Relaxed structures from a DFT study of the reaction Si2Cl6(g) → Si2Cl5* + Cl* (dissociative adsorption) at the two atoms of one dimer (bare Si and bare Si) on otherwise Cl-covered Si(001)-2×1

They can include metastable forms, forms that only their symmetry keeps from distorting, and reference structures, such as a clean host or a free molecule. Many lattices were held, and may come from another functional. Learned potentials proposed many of the starting structures, and made any amorphous part.

A slab (20 Cl, 32 H and 114 Si atoms), relaxed in r2SCAN+rVV10 with the first 64 atoms held:
166
Lattice="15.3748 0 0 0 15.3748 0 0 0 30" pbc="T T F"
H 1.922 0.789 6
H 5.766 0.789 6
H 9.609 0.789 6
H 13.453 0.789 6
H 1.922 3.055 6
H 5.766 3.055 6
H 9.609 3.055 6
H 13.453 3.055 6
H 1.922 4.633 6
H 5.766 4.633 6
H 9.609 4.633 6
H 13.453 4.633 6
H 1.922 6.899 6
H 5.766 6.899 6
H 9.609 6.899 6
H 13.453 6.899 6
H 1.922 8.476 6
H 5.766 8.476 6
H 9.609 8.476 6
H 13.453 8.476 6
H 1.922 10.742 6
H 5.766 10.742 6
H 9.609 10.742 6
H 13.453 10.742 6
H 1.922 12.32 6
H 5.766 12.32 6
H 9.609 12.32 6
H 13.453 12.32 6
H 1.922 14.586 6
H 5.766 14.586 6
H 9.609 14.586 6
H 13.453 14.586 6
Si 1.922 1.922 6.968
Si 5.766 1.922 6.968
Si 9.609 1.922 6.968
Si 13.453 1.922 6.968
Si 1.922 5.766 6.968
Si 5.766 5.766 6.968
Si 9.609 5.766 6.968
Si 13.453 5.766 6.968
Si 1.922 9.609 6.968
Si 5.766 9.609 6.968
Si 9.609 9.609 6.968
Si 13.453 9.609 6.968
Si 1.922 13.453 6.968
Si 5.766 13.453 6.968
Si 9.609 13.453 6.968
Si 13.453 13.453 6.968
Si 0 1.922 8.327
Si 3.844 1.922 8.327
Si 7.687 1.922 8.327
Si 11.531 1.922 8.327
Si 0 5.766 8.327
Si 3.844 5.766 8.327
Si 7.687 5.766 8.327
Si 11.531 5.766 8.327
Si 0 9.609 8.327
Si 3.844 9.609 8.327
Si 7.687 9.609 8.327
Si 11.531 9.609 8.327
Si 0 13.453 8.327
Si 3.844 13.453 8.327
Si 7.687 13.453 8.327
Si 11.531 13.453 8.327
Si 3.875 0 9.682
Si 7.659 0 9.682
Si 11.565 0 9.68
Si 15.346 0 9.682
Si 3.874 3.845 9.684
Si 7.654 3.842 9.678
Si 11.563 3.842 9.68
Si 15.337 3.846 9.686
Si 3.874 7.687 9.682
Si 7.665 7.687 9.684
Si 11.564 7.687 9.683
Si 15.34 7.687 9.684
Si 3.874 11.53 9.684
Si 7.655 11.532 9.678
Si 11.563 11.532 9.68
Si 15.338 11.529 9.686
Si 9.607 3.838 10.948
Si 9.607 11.537 10.948
Si 1.923 0 10.961
Si 9.614 0 10.957
Si 1.92 3.845 10.959
Si 1.92 7.688 10.958
Si 9.615 7.688 10.966
Si 1.92 11.531 10.958
Si 5.767 0 11.115
Si 13.456 0.001 11.114
Si 5.768 3.847 11.117
Si 13.445 3.854 11.125
Si 5.77 7.687 11.111
Si 13.452 7.687 11.124
Si 5.768 11.528 11.117
Si 13.446 11.521 11.125
Si 1.923 1.924 12.281
Si 9.617 1.922 12.273
Si 1.919 5.767 12.28
Si 9.648 5.753 12.273
Si 1.919 9.609 12.279
Si 9.649 9.622 12.274
Si 1.923 13.452 12.281
Si 9.618 13.453 12.272
Si 5.768 1.923 12.51
Si 13.453 1.923 12.508
Si 5.772 5.774 12.514
Si 13.42 5.773 12.533
Si 5.772 9.601 12.514
Si 13.421 9.601 12.532
Si 5.768 13.451 12.51
Si 13.454 13.452 12.507
Si 7.803 5.751 13.746
Si 7.804 9.622 13.746
Si 7.788 13.452 13.75
Si 0.093 1.923 13.76
Si 3.754 1.924 13.76
Si 7.788 1.92 13.75
Si 11.442 1.93 13.759
Si 0.081 5.766 13.753
Si 3.751 5.768 13.76
Si 11.414 5.856 13.812
Si 11.415 9.518 13.812
Si 0.081 9.609 13.752
Si 3.751 9.608 13.76
Si 11.442 13.446 13.757
Si 0.092 13.453 13.76
Si 3.754 13.452 13.761
Si 8.723 7.686 14.712
Si 0.715 0.001 14.97
Si 3.134 0.001 14.969
Si 8.407 -0.001 14.964
Si 10.825 0 14.962
Si 0.71 3.848 14.968
Si 3.129 3.847 14.969
Si 8.424 3.836 14.959
Si 10.846 3.871 14.956
Si 0.698 7.688 14.962
Si 3.114 7.688 14.966
Si 0.708 11.527 14.967
Si 3.127 11.53 14.97
Si 8.427 11.537 14.958
Si 10.848 11.504 14.955
Si 11.014 7.687 15.302
Cl 0.019 0.003 16.908
Cl 3.846 0.002 16.902
Cl 11.528 0.001 16.899
Cl 0.009 3.846 16.905
Cl 7.648 3.828 16.875
Cl 11.545 3.835 16.901
Cl 3.834 3.863 16.908
Cl 3.796 7.694 16.917
Cl 7.41 7.687 16.894
Cl 15.357 7.69 16.895
Cl 0.005 11.532 16.903
Cl 3.831 11.52 16.909
Cl 7.658 11.544 16.877
Cl 11.548 11.549 16.899
Cl 7.704 15.371 16.901
Si 8.44 7.694 18.746
Cl 9.604 9.33 18.846
Cl 9.549 6.022 18.884
Cl 5.569 9.423 19.831
Cl 5.512 6.094 19.868
Si 6.635 7.744 20.219
Cl 7.317 7.753 22.127

A slab (20 Cl, 32 H and 114 Si atoms), relaxed in r2SCAN+rVV10 with the first 64 atoms held:
166
Lattice="15.3748 0 0 0 15.3748 0 0 0 30" pbc="T T F"
H 1.922 0.789 6
H 5.766 0.789 6
H 9.609 0.789 6
H 13.453 0.789 6
H 1.922 3.055 6
H 5.766 3.055 6
H 9.609 3.055 6
H 13.453 3.055 6
H 1.922 4.633 6
H 5.766 4.633 6
H 9.609 4.633 6
H 13.453 4.633 6
H 1.922 6.899 6
H 5.766 6.899 6
H 9.609 6.899 6
H 13.453 6.899 6
H 1.922 8.476 6
H 5.766 8.476 6
H 9.609 8.476 6
H 13.453 8.476 6
H 1.922 10.742 6
H 5.766 10.742 6
H 9.609 10.742 6
H 13.453 10.742 6
H 1.922 12.32 6
H 5.766 12.32 6
H 9.609 12.32 6
H 13.453 12.32 6
H 1.922 14.586 6
H 5.766 14.586 6
H 9.609 14.586 6
H 13.453 14.586 6
Si 1.922 1.922 6.968
Si 5.766 1.922 6.968
Si 9.609 1.922 6.968
Si 13.453 1.922 6.968
Si 1.922 5.766 6.968
Si 5.766 5.766 6.968
Si 9.609 5.766 6.968
Si 13.453 5.766 6.968
Si 1.922 9.609 6.968
Si 5.766 9.609 6.968
Si 9.609 9.609 6.968
Si 13.453 9.609 6.968
Si 1.922 13.453 6.968
Si 5.766 13.453 6.968
Si 9.609 13.453 6.968
Si 13.453 13.453 6.968
Si 0 1.922 8.327
Si 3.844 1.922 8.327
Si 7.687 1.922 8.327
Si 11.531 1.922 8.327
Si 0 5.766 8.327
Si 3.844 5.766 8.327
Si 7.687 5.766 8.327
Si 11.531 5.766 8.327
Si 0 9.609 8.327
Si 3.844 9.609 8.327
Si 7.687 9.609 8.327
Si 11.531 9.609 8.327
Si 0 13.453 8.327
Si 3.844 13.453 8.327
Si 7.687 13.453 8.327
Si 11.531 13.453 8.327
Si 3.868 0 9.674
Si 7.651 0 9.67
Si 11.562 0 9.679
Si 15.341 0 9.68
Si 3.87 3.845 9.683
Si 7.662 3.842 9.673
Si 11.57 3.847 9.688
Si 15.34 3.846 9.684
Si 3.864 7.687 9.683
Si 7.675 7.688 9.686
Si 11.573 7.687 9.694
Si 15.337 7.687 9.695
Si 3.87 11.53 9.682
Si 7.662 11.533 9.673
Si 11.57 11.528 9.688
Si 15.34 11.529 9.685
Si 9.601 0 10.94
Si 1.919 0.001 10.953
Si 1.915 3.85 10.963
Si 9.61 3.844 10.953
Si 1.914 7.688 10.976
Si 9.628 7.688 10.981
Si 1.915 11.526 10.962
Si 9.611 11.53 10.954
Si 5.759 0 11.094
Si 13.453 0 11.116
Si 5.773 3.835 11.096
Si 13.46 3.861 11.136
Si 5.769 7.688 11.09
Si 5.773 11.541 11.097
Si 13.46 11.514 11.137
Si 13.454 7.687 11.156
Si 1.919 1.921 12.273
Si 9.595 1.915 12.259
Si 1.909 5.764 12.301
Si 9.633 5.751 12.293
Si 1.91 9.612 12.299
Si 9.633 9.623 12.295
Si 1.92 13.455 12.272
Si 9.597 13.459 12.259
Si 5.761 1.912 12.489
Si 13.454 1.926 12.51
Si 5.784 5.761 12.469
Si 5.784 9.614 12.47
Si 13.454 13.448 12.511
Si 5.761 13.463 12.489
Si 13.464 5.77 12.575
Si 13.464 9.605 12.575
Si 3.756 1.916 13.743
Si 7.766 1.907 13.74
Si 11.422 1.916 13.729
Si 3.786 5.746 13.714
Si 7.779 5.769 13.736
Si 3.786 9.631 13.714
Si 7.779 9.606 13.738
Si 3.756 13.461 13.743
Si 7.767 13.467 13.738
Si 11.423 13.458 13.731
Si 0.098 1.922 13.76
Si 11.432 5.745 13.821
Si 0.114 5.779 13.847
Si 0.115 9.596 13.844
Si 11.432 9.629 13.823
Si 0.098 13.453 13.759
Si 10.821 0 14.949
Si 8.345 3.838 14.939
Si 3.269 7.689 14.903
Si 8.343 11.537 14.94
Si 0.718 0 14.97
Si 3.137 0.001 14.961
Si 8.403 -0.001 14.968
Si 0.756 3.821 14.988
Si 3.169 3.842 14.954
Si 10.751 3.788 14.98
Si 0.873 7.689 15.037
Si 8.384 7.687 14.967
Si 10.79 7.686 14.994
Si 3.169 11.534 14.953
Si 0.756 11.554 14.987
Si 10.748 11.586 14.983
Cl 4.101 7.689 16.783
Cl 0.019 -0.001 16.904
Cl 3.857 0.002 16.888
Cl 11.58 0 16.859
Cl 3.877 3.847 16.884
Cl 7.615 3.856 16.863
Cl 7.646 7.684 16.887
Cl 3.876 11.529 16.884
Cl 7.61 11.525 16.863
Cl 7.718 15.367 16.907
Cl 11.216 3.494 16.962
Cl 0.155 3.71 16.954
Cl 13.166 6.048 17.019
Si 11.931 7.685 17.048
Cl 13.161 9.326 17.03
Cl 0.153 11.665 16.954
Cl 11.207 11.88 16.968
Cl 0.648 7.695 17.081
Si 10.887 7.689 19.141
Cl 9.769 6.009 19.375
Cl 9.734 9.347 19.357
Cl 12.366 7.718 20.539

A slab (20 Cl, 32 H and 114 Si atoms), relaxed in r2SCAN+rVV10 with the first 64 atoms held:
166
Lattice="15.3748 0 0 0 15.3748 0 0 0 30" pbc="T T F"
H 1.922 0.789 6
H 5.766 0.789 6
H 9.609 0.789 6
H 13.453 0.789 6
H 1.922 3.055 6
H 5.766 3.055 6
H 9.609 3.055 6
H 13.453 3.055 6
H 1.922 4.633 6
H 5.766 4.633 6
H 9.609 4.633 6
H 13.453 4.633 6
H 1.922 6.899 6
H 5.766 6.899 6
H 9.609 6.899 6
H 13.453 6.899 6
H 1.922 8.476 6
H 5.766 8.476 6
H 9.609 8.476 6
H 13.453 8.476 6
H 1.922 10.742 6
H 5.766 10.742 6
H 9.609 10.742 6
H 13.453 10.742 6
H 1.922 12.32 6
H 5.766 12.32 6
H 9.609 12.32 6
H 13.453 12.32 6
H 1.922 14.586 6
H 5.766 14.586 6
H 9.609 14.586 6
H 13.453 14.586 6
Si 1.922 1.922 6.968
Si 5.766 1.922 6.968
Si 9.609 1.922 6.968
Si 13.453 1.922 6.968
Si 1.922 5.766 6.968
Si 5.766 5.766 6.968
Si 9.609 5.766 6.968
Si 13.453 5.766 6.968
Si 1.922 9.609 6.968
Si 5.766 9.609 6.968
Si 9.609 9.609 6.968
Si 13.453 9.609 6.968
Si 1.922 13.453 6.968
Si 5.766 13.453 6.968
Si 9.609 13.453 6.968
Si 13.453 13.453 6.968
Si 0 1.922 8.327
Si 3.844 1.922 8.327
Si 7.687 1.922 8.327
Si 11.531 1.922 8.327
Si 0 5.766 8.327
Si 3.844 5.766 8.327
Si 7.687 5.766 8.327
Si 11.531 5.766 8.327
Si 0 9.609 8.327
Si 3.844 9.609 8.327
Si 7.687 9.609 8.327
Si 11.531 9.609 8.327
Si 0 13.453 8.327
Si 3.844 13.453 8.327
Si 7.687 13.453 8.327
Si 11.531 13.453 8.327
Si 3.874 0 9.682
Si 7.658 0 9.681
Si 11.564 0 9.679
Si 15.345 0 9.681
Si 3.874 3.845 9.684
Si 7.654 3.843 9.679
Si 11.562 3.843 9.68
Si 15.337 3.846 9.686
Si 3.874 7.687 9.682
Si 7.664 7.687 9.684
Si 11.564 7.687 9.683
Si 15.339 7.687 9.684
Si 3.874 11.53 9.683
Si 7.654 11.532 9.679
Si 11.562 11.532 9.679
Si 15.337 11.529 9.686
Si 9.607 3.84 10.949
Si 9.607 11.537 10.948
Si 1.922 0 10.96
Si 9.612 0.001 10.955
Si 1.92 3.843 10.959
Si 1.921 7.686 10.958
Si 9.615 7.688 10.965
Si 1.92 11.529 10.959
Si 5.766 0 11.114
Si 13.454 0 11.113
Si 5.766 3.847 11.118
Si 13.444 3.854 11.125
Si 5.769 7.687 11.112
Si 13.451 7.687 11.124
Si 5.766 11.528 11.117
Si 13.444 11.521 11.125
Si 1.922 1.922 12.281
Si 9.615 1.922 12.271
Si 1.919 5.765 12.28
Si 9.648 5.754 12.275
Si 1.919 9.607 12.279
Si 9.648 9.622 12.274
Si 1.922 13.451 12.28
Si 9.616 13.454 12.27
Si 5.765 1.923 12.511
Si 13.451 1.923 12.507
Si 5.771 5.774 12.516
Si 13.42 5.773 12.532
Si 5.771 9.6 12.515
Si 13.42 9.601 12.532
Si 5.765 13.452 12.51
Si 13.45 13.452 12.507
Si 7.786 1.923 13.749
Si 7.803 5.753 13.748
Si 7.803 9.622 13.746
Si 7.786 13.453 13.747
Si 0.09 1.922 13.759
Si 3.751 1.921 13.763
Si 11.439 1.929 13.757
Si 0.081 5.764 13.752
Si 3.75 5.766 13.763
Si 11.414 5.858 13.813
Si 11.414 9.52 13.813
Si 0.081 9.608 13.751
Si 3.75 9.605 13.763
Si 11.439 13.448 13.758
Si 0.09 13.451 13.757
Si 3.751 13.452 13.762
Si 8.723 7.688 14.715
Si 0.707 -0.001 14.968
Si 8.402 0 14.96
Si 10.82 0.002 14.964
Si 0.707 3.847 14.968
Si 3.126 3.843 14.971
Si 8.426 3.838 14.959
Si 10.848 3.872 14.954
Si 0.694 7.686 14.962
Si 3.111 7.685 14.97
Si 0.706 11.526 14.965
Si 3.125 11.528 14.969
Si 8.424 11.538 14.957
Si 10.846 11.507 14.954
Si 3.126 15.373 14.972
Si 11.013 7.69 15.301
Cl 7.685 -0.001 16.892
Cl 11.516 0.006 16.903
Cl 0.015 3.843 16.908
Cl 3.827 3.847 16.911
Cl 7.662 3.836 16.879
Cl 11.548 3.828 16.898
Cl 3.794 7.68 16.922
Cl 7.418 7.696 16.904
Cl 15.338 7.687 16.889
Cl 0.009 11.529 16.903
Cl 3.823 11.515 16.909
Cl 7.647 11.544 16.873
Cl 11.549 11.555 16.897
Cl 3.827 15.368 16.91
Cl 15.371 15.372 16.901
Si 8.441 7.704 18.759
Cl 9.579 6.051 18.891
Cl 9.571 9.362 18.887
Cl 5.533 6.046 19.866
Cl 5.547 9.376 19.871
Si 6.636 7.706 20.232
Cl 7.325 7.7 22.138

A slab (20 Cl, 32 H and 114 Si atoms), relaxed in r2SCAN+rVV10 with the first 64 atoms held:
166
Lattice="15.3748 0 0 0 15.3748 0 0 0 30" pbc="T T F"
H 1.922 0.789 6
H 5.766 0.789 6
H 9.609 0.789 6
H 13.453 0.789 6
H 1.922 3.055 6
H 5.766 3.055 6
H 9.609 3.055 6
H 13.453 3.055 6
H 1.922 4.633 6
H 5.766 4.633 6
H 9.609 4.633 6
H 13.453 4.633 6
H 1.922 6.899 6
H 5.766 6.899 6
H 9.609 6.899 6
H 13.453 6.899 6
H 1.922 8.476 6
H 5.766 8.476 6
H 9.609 8.476 6
H 13.453 8.476 6
H 1.922 10.742 6
H 5.766 10.742 6
H 9.609 10.742 6
H 13.453 10.742 6
H 1.922 12.32 6
H 5.766 12.32 6
H 9.609 12.32 6
H 13.453 12.32 6
H 1.922 14.586 6
H 5.766 14.586 6
H 9.609 14.586 6
H 13.453 14.586 6
Si 1.922 1.922 6.968
Si 5.766 1.922 6.968
Si 9.609 1.922 6.968
Si 13.453 1.922 6.968
Si 1.922 5.766 6.968
Si 5.766 5.766 6.968
Si 9.609 5.766 6.968
Si 13.453 5.766 6.968
Si 1.922 9.609 6.968
Si 5.766 9.609 6.968
Si 9.609 9.609 6.968
Si 13.453 9.609 6.968
Si 1.922 13.453 6.968
Si 5.766 13.453 6.968
Si 9.609 13.453 6.968
Si 13.453 13.453 6.968
Si 0 1.922 8.327
Si 3.844 1.922 8.327
Si 7.687 1.922 8.327
Si 11.531 1.922 8.327
Si 0 5.766 8.327
Si 3.844 5.766 8.327
Si 7.687 5.766 8.327
Si 11.531 5.766 8.327
Si 0 9.609 8.327
Si 3.844 9.609 8.327
Si 7.687 9.609 8.327
Si 11.531 9.609 8.327
Si 0 13.453 8.327
Si 3.844 13.453 8.327
Si 7.687 13.453 8.327
Si 11.531 13.453 8.327
Si 3.873 0 9.682
Si 7.653 0 9.681
Si 11.558 0 9.682
Si 15.343 0 9.682
Si 3.88 3.846 9.687
Si 7.656 3.842 9.679
Si 11.565 3.842 9.678
Si 15.345 3.845 9.684
Si 3.878 7.687 9.684
Si 7.654 7.687 9.682
Si 11.554 7.687 9.684
Si 15.344 7.687 9.683
Si 3.88 11.529 9.687
Si 7.656 11.533 9.679
Si 11.565 11.533 9.678
Si 15.344 11.53 9.683
Si 9.612 3.836 10.946
Si 9.612 11.539 10.945
Si 1.92 0 10.96
Si 9.604 0 10.959
Si 1.923 3.845 10.96
Si 1.923 7.687 10.959
Si 9.603 7.687 10.965
Si 1.922 11.53 10.959
Si 5.763 -0.001 11.115
Si 13.45 0 11.114
Si 13.452 3.847 11.118
Si 5.774 3.852 11.125
Si 5.765 7.687 11.122
Si 13.448 7.687 11.111
Si 5.774 11.523 11.124
Si 13.451 11.528 11.118
Si 1.92 1.923 12.28
Si 9.601 1.922 12.274
Si 1.923 5.767 12.282
Si 9.573 5.751 12.272
Si 1.923 9.608 12.281
Si 9.572 9.624 12.268
Si 1.919 13.452 12.279
Si 9.6 13.452 12.275
Si 5.764 1.922 12.509
Si 13.45 1.923 12.51
Si 5.796 5.773 12.53
Si 13.451 5.775 12.515
Si 5.796 9.602 12.529
Si 13.45 9.599 12.515
Si 5.765 13.452 12.509
Si 13.45 13.451 12.51
Si 11.422 5.743 13.748
Si 3.763 9.612 13.75
Si 11.418 9.626 13.745
Si 0.09 1.922 13.76
Si 3.749 1.923 13.759
Si 7.775 1.928 13.761
Si 11.431 1.919 13.752
Si 0.094 5.771 13.769
Si 3.763 5.763 13.751
Si 7.805 5.851 13.807
Si 7.805 9.525 13.805
Si 0.093 9.603 13.768
Si 7.775 13.445 13.763
Si 0.09 13.452 13.76
Si 3.749 13.452 13.759
Si 11.431 13.452 13.751
Si 10.468 7.682 14.65
Si 0.71 -0.001 14.971
Si 3.129 0 14.969
Si 8.393 -0.001 14.967
Si 0.711 3.844 14.97
Si 3.131 3.847 14.969
Si 10.785 3.833 14.957
Si 8.368 3.87 14.957
Si 0.743 7.687 14.98
Si 3.158 7.688 14.957
Si 0.711 11.53 14.969
Si 3.131 11.527 14.968
Si 8.37 11.502 14.959
Si 10.787 11.539 14.958
Si 10.811 15.373 14.964
Si 8.212 7.689 15.283
Cl 11.521 0.003 16.897
Cl 3.829 3.843 16.906
Cl 11.526 3.842 16.885
Cl 7.691 3.852 16.907
Cl 15.372 3.852 16.904
Cl 0.124 7.685 16.95
Cl 3.89 7.689 16.882
Cl 11.973 7.873 16.923
Cl 3.831 11.53 16.904
Cl 7.7 11.508 16.912
Cl 11.526 11.549 16.885
Cl 15.371 11.519 16.903
Cl 0.007 15.372 16.906
Cl 3.834 15.372 16.903
Cl 7.699 15.372 16.906
Cl 9.696 6.342 18.828
Si 11.508 7.228 18.856
Cl 12.972 5.949 19.419
Cl 13.23 10.152 19.849
Cl 9.894 10.243 19.851
Si 11.529 9.112 20.227
Cl 11.508 8.48 22.156

A slab (20 Cl, 32 H and 114 Si atoms), relaxed in r2SCAN+rVV10 with the first 64 atoms held:
166
Lattice="15.3748 0 0 0 15.3748 0 0 0 30" pbc="T T F"
H 1.922 0.789 6
H 5.766 0.789 6
H 9.609 0.789 6
H 13.453 0.789 6
H 1.922 3.055 6
H 5.766 3.055 6
H 9.609 3.055 6
H 13.453 3.055 6
H 1.922 4.633 6
H 5.766 4.633 6
H 9.609 4.633 6
H 13.453 4.633 6
H 1.922 6.899 6
H 5.766 6.899 6
H 9.609 6.899 6
H 13.453 6.899 6
H 1.922 8.476 6
H 5.766 8.476 6
H 9.609 8.476 6
H 13.453 8.476 6
H 1.922 10.742 6
H 5.766 10.742 6
H 9.609 10.742 6
H 13.453 10.742 6
H 1.922 12.32 6
H 5.766 12.32 6
H 9.609 12.32 6
H 13.453 12.32 6
H 1.922 14.586 6
H 5.766 14.586 6
H 9.609 14.586 6
H 13.453 14.586 6
Si 1.922 1.922 6.968
Si 5.766 1.922 6.968
Si 9.609 1.922 6.968
Si 13.453 1.922 6.968
Si 1.922 5.766 6.968
Si 5.766 5.766 6.968
Si 9.609 5.766 6.968
Si 13.453 5.766 6.968
Si 1.922 9.609 6.968
Si 5.766 9.609 6.968
Si 9.609 9.609 6.968
Si 13.453 9.609 6.968
Si 1.922 13.453 6.968
Si 5.766 13.453 6.968
Si 9.609 13.453 6.968
Si 13.453 13.453 6.968
Si 0 1.922 8.327
Si 3.844 1.922 8.327
Si 7.687 1.922 8.327
Si 11.531 1.922 8.327
Si 0 5.766 8.327
Si 3.844 5.766 8.327
Si 7.687 5.766 8.327
Si 11.531 5.766 8.327
Si 0 9.609 8.327
Si 3.844 9.609 8.327
Si 7.687 9.609 8.327
Si 11.531 9.609 8.327
Si 0 13.453 8.327
Si 3.844 13.453 8.327
Si 7.687 13.453 8.327
Si 11.531 13.453 8.327
Si 3.872 0 9.681
Si 7.653 0 9.68
Si 11.559 0 9.681
Si 15.343 0 9.682
Si 3.88 3.846 9.686
Si 7.655 3.843 9.68
Si 11.563 3.842 9.678
Si 15.344 3.845 9.684
Si 3.878 7.687 9.684
Si 7.653 7.687 9.683
Si 11.553 7.687 9.683
Si 15.345 7.687 9.682
Si 3.88 11.529 9.686
Si 7.654 11.532 9.68
Si 11.563 11.532 9.678
Si 15.344 11.53 9.684
Si 9.611 3.838 10.949
Si 9.61 11.537 10.948
Si 1.92 0 10.961
Si 9.605 0 10.956
Si 1.923 3.844 10.958
Si 1.923 7.687 10.959
Si 9.603 7.687 10.965
Si 1.923 11.53 10.959
Si 5.762 0 11.114
Si 13.45 0 11.114
Si 13.449 3.846 11.117
Si 5.772 3.854 11.126
Si 5.765 7.687 11.124
Si 13.448 7.687 11.11
Si 5.771 11.521 11.125
Si 13.449 11.528 11.117
Si 1.919 1.923 12.281
Si 9.601 1.921 12.272
Si 1.924 5.765 12.279
Si 9.57 5.754 12.274
Si 1.924 9.608 12.28
Si 9.57 9.621 12.272
Si 1.92 13.451 12.28
Si 9.601 13.454 12.271
Si 5.763 1.923 12.508
Si 13.448 1.923 12.51
Si 5.796 5.773 12.533
Si 13.445 5.774 12.513
Si 5.795 9.602 12.532
Si 13.445 9.6 12.513
Si 5.762 13.452 12.508
Si 13.449 13.451 12.51
Si 11.415 5.752 13.748
Si 11.414 9.621 13.746
Si 0.088 1.923 13.76
Si 3.749 1.921 13.761
Si 7.775 1.93 13.757
Si 11.429 1.919 13.752
Si 0.091 5.765 13.76
Si 3.76 5.765 13.754
Si 7.803 5.857 13.812
Si 7.803 9.521 13.809
Si 0.09 9.607 13.76
Si 3.76 9.608 13.755
Si 7.775 13.447 13.755
Si 0.088 13.451 13.759
Si 3.748 13.452 13.762
Si 11.429 13.454 13.751
Si 10.491 7.687 14.713
Si 0.704 0 14.969
Si 3.123 -0.001 14.972
Si 8.388 0.001 14.963
Si 10.806 -0.001 14.966
Si 0.712 3.844 14.97
Si 3.132 3.847 14.968
Si 10.792 3.836 14.958
Si 8.371 3.872 14.955
Si 0.725 7.686 14.964
Si 3.141 7.686 14.964
Si 0.711 11.529 14.968
Si 3.13 11.526 14.969
Si 8.371 11.506 14.952
Si 10.791 11.537 14.957
Si 8.2 7.69 15.299
Cl 3.816 0 16.911
Cl 7.682 0.001 16.898
Cl 15.364 0.001 16.901
Cl 0.013 3.85 16.911
Cl 3.83 3.847 16.906
Cl 7.668 3.827 16.898
Cl 11.568 3.835 16.874
Cl 0.041 7.683 16.915
Cl 3.85 7.684 16.899
Cl 11.784 7.712 16.905
Cl 0.004 11.525 16.906
Cl 3.825 11.527 16.908
Cl 7.67 11.55 16.895
Cl 11.557 11.538 16.876
Cl 11.507 15.368 16.903
Si 10.764 7.703 18.762
Cl 9.634 6.044 18.883
Cl 9.626 9.355 18.905
Cl 13.672 9.374 19.814
Cl 13.675 6.042 19.851
Si 12.584 7.711 20.215
Cl 11.929 7.735 22.132
